We ran RPBE on rescaled PBEsol geometries on a substrate-free layer, 0.42 nm thick, parallel to the (110) plane of platinum (No. 225) (at 300 K, for charge transport in the [1-10] direction in a slab of 3 atomic planes) (remark: not checked against measurements) and found that its width-normalized ballistic conductance is 9.37 G₀/nm, its ballistic electrical conductance divided by cross-section area is 1.72 ×10¹⁵ S/m², its ratio of ballistic conductance per cross-sectional area to that of the bulk is 0.853, its electrical conductivity normalized to the bulk value for the same constant relaxation time is 0.929 and its G↑/(G↑ + G↓) in the ballistic limit (↑ = majority spin) is 44 %.
When HfCl4 adsorbed at the a-Si3N4 surface with 4.3 nm⁻² F and 4.3 nm⁻² NH (molecular adsorbate, areal density 0.86 nm⁻²) is calculated with ωB97M-V//r²SCAN+rVV10 (remark: not checked against measurements; one small patch, and a learned potential made the glass; the surface is metastable, as it has a lower form), the E_ad (negative values indicate attraction to the surface) is -1.08 eV.
We ran rev-vdW-DF2 on the reaction Al(Cp)* → Al* + (Cp)* on Al-terminated γ-TiAl(110) (remark: this method missed its lab check) and found that its transition-state energy relative to the adsorbed reactant is 1.02 eV and its E_TS relative to the gas-phase reactant is -1.00 eV.
When an O atom (bonded to 3 Ga and 1 Zn at 1.84 to 2.29 Å) in a-GaZnO (Ga:Zn = 5:1) (melt-quench model no. 2, without defects) is calculated with r²SCAN with semicore states (remark: such values missed their lab check; a learned potential made the glass; the sign means little, as η is near 1), the nuclear quadrupole coupling constant C_Q of ¹⁷O is 3.56 MHz.
When gaseous RuF(CO)⁺ (cation of: carbonylfluororuthenium) is calculated with ωB97M-V//ωB97X-D3(BJ) (remark: a ground state's spin is unsure), the 2S+1 (ground state) is 3.
We ran ωB97M-V//ωB97X-D3(BJ) on O-atom loss on electron ionization of gaseous S(O)H2 (products: H2S⁺ + O + 2 e⁻) (remark: not checked against measurements) and found that its thermochemical threshold at 0 K is 13.12 eV.
When the reaction Al(C2H5)2(EtCp)* → Al(C2H5)(EtCp)* + C2H5* on Al/Ni-terminated NiAl(110) is calculated with rev-vdW-DF2 (remark: this method missed its lab check; the path may not begin at the reactant's pose), the E_TS relative to the gas-phase reactant is -1.18 eV.
We ran ωB97X-D3(BJ) on the bimolecular gas-phase exchange SiH3N(CH3)2 + AlCl3 → SiH2ClN(CH3)2 + AlHCl2 and found that its d(Si-H) for the reacting bond of reactant 1 is 1.49 Å, its Mayer bond order of the reacting Si-H bond in the first reactant is 0.95, its net charge on the Si atom in reactant 1 by Hirshfeld partitioning is 0.34 e, its R_Al–Cl (reacting bond in reactant 2) is 2.07 Å, its Mayer's bond order for the reacting aluminum-chlorine bond in the second-listed reactant is 1.27 and its q(Al) (Hirshfeld, second reactant) is 0.54 e.
When gaseous BMe(NMe3) (name: methyl(trimethylamine)boron) is calculated with B2GP-PLYP-D3(BJ)//ωB97X-D3(BJ) (remark: not checked against measurements), the vertical ionization energy is 5.65 eV and the adiabatic ionisation potential (AIP) is 5.08 eV.
When Si on Hf's site in HfSiO4 (I41/amd) (in its lowest form at each charge) is calculated with DD-r²SCAN (remark: not checked against measurements), the defect relaxation volume in charge state -1 at E_F = E_VBM is 2.5 Å^3 and the Ω_rel for q = -1 with E_F at the conduction-band minimum is -1.4 Å^3.
When the HF(a) → F(a) + H(a) dissociation step on the Si-terminated NbSi2(10-12) facet is calculated with rev-vdW-DF2, the transition-state F–H bond length for the bond being broken is 1.22 Å, the ν‡ (magnitude of the imaginary frequency, fixed slab) is 920 cm^-1, the Q_ads^TS (Bader, net) is -0.50 e and the change in forward activation energy on including zero-point energy is -0.13 eV.
We ran PW6B95-D3(BJ)//ωB97X-D3(BJ) on the silylation channel of the gas-phase SiHCl3 + SiH4 reaction leading to SiH3SiCl3 + H2 (remark: not checked against measurements) and found that its reaction enthalpy ΔH_r (298 K) is 7.3 kJ/mol.
When gaseous Sn(SH)4 (name: tetrakis(sulfanyl)tin) is calculated with ωB97M-V without VV10//ωB97X-D3(BJ), the net dipole moment is 0.01 D.
When substitutional F at the O site in a-InGaZnO with In:Ga:Zn = 1:3:2 (original O-site coordination: 1 Ga + 3 Zn at 1.89, 1.99, 1.99 and 2.00 Å, respectively) is calculated with r²SCAN (remark: a learned potential made the glass; not checked against measurements; one site in one model), the reaction energy E_r for occupying the vacant O site from ½F2 (charge state going from 0 to +1, electron chemical potential at the CBM, negative if downhill) is -4.82 eV and the reaction energy E_r for occupying the vacant O site from ½F2 (charge state going from +2 to +1, electron chemical potential at the CBM, negative if downhill) is -3.87 eV.
When the etch step HF(g) → F (on 1 Ti) + H (on 1 O) (HF splitting its H-F bond, starting over Ti and O) on clean anatase TiO2(101) (in-plane supercell area: 1.16 nm2) is calculated with HSE06-D3(BJ)//r²SCAN+rVV10 (remark: not checked against measurements), the reaction barrier with respect to the adsorbed reactant is 0.24 eV, the E_TS relative to the separated reactants is -0.32 eV and the E_b,rev is 0.76 eV.
We ran r²SCAN ΔSCF on r²SCAN+rVV10 geometries on an O atom (in C2H5O; bonded to C, and to Al and Ru of the surface) of reacted Si(OEt)4 (split into C6H15O3Si (on Al and Ru) and C2H5O (on Al and Ru)) on pristine RuAl (110) facet (adsorbed at a surface density of 1.00 × 10¹⁴ per cm²) (remark: not checked against measurements; other products may be lower) and found that its core-level O 1s binding-energy shift (relative to O bonded to C and Si in gaseous Si(OEt)4, after adding the adsorbate-free surface's work function) is -1.65 eV, its initial-state part of the O 1s shift (relative to O bonded to C and Si in gaseous Si(OEt)4, after adding the adsorbate-free surface's work function) is 1.50 eV and its final-state (screening) part of the O 1s shift (relative to O bonded to C and Si in gaseous Si(OEt)4, after adding the adsorbate-free surface's work function) is -3.15 eV.